DFT results

ordered Cs₂SnBr₀.₅Cl₁.₅I₂ (space group C2/m, #12) by GGA-PBEsol → electron effective mass m* 0.22 m0
Ca₃MgF₈ (space group Pm3̄m, #221) by HLE16 → electron effective mass m* 1.30 m0
ordered RhPSe₀.₇₅S₀.₂₅ (space group R3, #146) by mBJ (remark: doubtful) → electron effective mass m* 1.38 m0
ordered Sn₀.₁₂₅Ge₀.₈₇₅Se (space group Cm, #8) by DFT-LDA (remark: doubtful) → electron effective mass m* 0.23 m0
Mg₂AgInSe₄ (space group Cm, #8) by BLYP (remark: doubtful: the gap is so narrow that the bands may be inverted) → electron effective mass m* 0.10 m0
Ga2GeS (space group I-42d) by r²SCAN → electron effective mass m* 0.08 m0
BeAg₂SnSe₄ (space group I4̄, #82) by r²SCAN → electron effective mass m* 0.12 m0
NaAg₃ZrSe₄ (space group P4̄3m, #215) by GAM → electron effective mass m* 0.30 m0
ordered CdSe₀.₂₅S₀.₅Te₀.₂₅ (space group Cm, #8) by GGA-PBEsol → electron effective mass m* 0.07 m0
KPdH (space group Cmcm) by r²SCAN → electron effective mass m* 0.51 m0
Cd₂ZnS₂Te (space group Imm2, #44) by HSE12+SOC → electron effective mass m* 0.15 m0
Sb₂S₂Te (space group R3m, #160), 2D form, 1-layer-thick film by vdW-DF3-opt2 → electron effective mass m* 0.13 m0
ordered Mg₀.₅Zn₀.₅Ga₂Se₃Te (space group C2, #5) by HSE → electron effective mass m* 0.18 m0
ordered BaSe₀.₄S₀.₄Te₀.₂ (space group Cm, #8) by r²SCAN (remark: doubtful) → electron effective mass m* 0.43 m0
Ba₂LuScAu₂Te₆ (space group C2/m, #12) by optPBE-vdW → electron effective mass m* 0.61 m0
SrCa₅SeTe₅ (space group Cm, #8) by r²SCAN (remark: doubtful) → electron effective mass m* 0.37 m0
ordered MgAs₀.₇₅P₁.₂₅ (space group P1, #1) by vdW-DF-cx → electron effective mass m* 0.48 m0
ordered Zn₀.₅Cd₀.₅Sn₀.₅Ge₀.₅As₂ (space group P1, #1) by r²SCAN (remark: doubtful: the gap is so narrow that the bands may be inverted) → electron effective mass m* 0.02 m0
CuAg₂InP₂O₈ (space group C2/m, #12) by GGA-PBEsol → electron effective mass m* 0.61 m0
AgSnInSe₃ (space group Cmcm, #63) by DFT-LDA → electron effective mass m* 0.24 m0
Ca₄BiTe₂I (space group I4/mmm, #139) by r²SCAN (remark: doubtful) → electron effective mass m* 0.36 m0
Al3B5N5P3 (space group Cm) by DFT-LDA → electron effective mass m* 0.94 m0
ordered GaTe₀.₂₅Se₀.₅S₀.₂₅ (space group Pm, #6) by HLE17 → electron effective mass m* 0.23 m0
Rb₂Cd₂OSe₂ (space group C2/m, #12) by MS0 → electron effective mass m* 0.24 m0